With DFT-LDA, we obtain for Y$_8$GaSb$_3$Te$_4$ (space group R-3m, #166) a D(E) averaged from about 0.4 eV below to about 0.4 eV above E$_F$ of 0.321 states/eV per atom.
With DFT-LDA, we obtain for Au$_7$Ag$_5$ (space group C2/m, #12) a D(E) averaged from about 0.4 eV below to about 0.4 eV above E$_F$ of 0.269 states/eV per atom.
With HSE06 hybrid DFT, we obtain for Pt$_2$Pd$_8$Sn (space group C2/m, #12) a D(E) averaged from about 0.4 eV below to about 0.4 eV above E$_F$ of 0.803 states/eV per atom.
Calculations on a Cu-for-Ni substitution in HfTiNi$_4$ (space group F-43m, #216) (1 in every 16 substituted) with r2SCAN+rVV10 yield a D(E) averaged from about 0.4 eV below to about 0.4 eV above E$_F$ of 0.977 states/eV per atom.
With HSE06 hybrid DFT, we obtain for Hf$_2$ZrCN$_2$ (space group C2/m, #12) a D(E) averaged from about 0.4 eV below to about 0.4 eV above E$_F$ of 0.213 states/eV per atom.
With HSE12, we obtain for Ni$_9$PbGe$_2$ (space group P-3m1, #164) (remark: doubtful: the average over energy may be far from the value at the Fermi level itself, and can even change the other way) a D(E) averaged from about 0.4 eV below to about 0.4 eV above E$_F$ of 0.437 states/eV per atom.
Calculations on an Au-for-Zn substitution (next to 4 Ca and 4 Sr) in SrCa$_3$Zn$_2$ (space group P4mm, #99) (1 in every 8 substituted) with OFR2 yield a D(E) averaged from about 0.4 eV below to about 0.4 eV above E$_F$ of 0.830 states/eV per atom.
With r2SCAN meta-GGA, we obtain for a neutral Ba vacancy in BaPt2Au3 (space group P6/mmm) (36-atom cell) a D(E) averaged from about 0.4 eV below to about 0.4 eV above E$_F$ of 0.449 states/eV per atom.
Calculations on YIr4Ge6 (space group I-42m) with GGA-PBEsol yield a D(E) averaged from about 0.4 eV below to about 0.4 eV above E$_F$ of 0.320 states/eV per atom.
With DFT-LDA, we obtain for a neutral S vacancy in NiTeS2 (space group R-3m) (28-atom cell) a D(E) averaged from about 0.4 eV below to about 0.4 eV above E$_F$ of 0.589 states/eV per atom.
Calculations on SrCu$_4$Sn$_2$ (space group I4/mcm, #140) with GGA-PBEsol yield a D(E) averaged from about 0.4 eV below to about 0.4 eV above E$_F$ of 0.289 states/eV per atom.
With GGA-PBEsol, we obtain for Fe$_5$Co$_2$Ni (space group Pm, #6) a D(E) averaged from about 0.4 eV below to about 0.4 eV above E$_F$ of 1.015 states/eV per atom, a DOS spin polarization near E$_F$ of -39.08 % and a maximum spin magnetic moment on a single atom of 2.579 Bohr magnetons.
Calculations on Ti$_4$O$_5$ (space group I4/m, #87) with r2SCAN meta-GGA yield a D(E) averaged from about 0.4 eV below to about 0.4 eV above E$_F$ of 0.475 states/eV per atom.
With GGA-PBEsol, we obtain for YB$_4$ (yttrium tetraboride) (space group P4/mbm, #127) a D(E) averaged from about 0.4 eV below to about 0.4 eV above E$_F$ of 0.116 states/eV per atom.
With OFR2, we obtain for WAl$_5$ (space group P6$_3$22, #182) a D(E) averaged from about 0.4 eV below to about 0.4 eV above E$_F$ of 0.187 states/eV per atom.
With r2SCAN+SOC, we obtain for a neutral Ta vacancy (13-fold site) in Ta$_3$Ni$_2$ (space group I4/mmm, #139) (supercell of 25 atoms) a D(E) averaged from about 0.4 eV below to about 0.4 eV above E$_F$ of 0.834 states/eV per atom.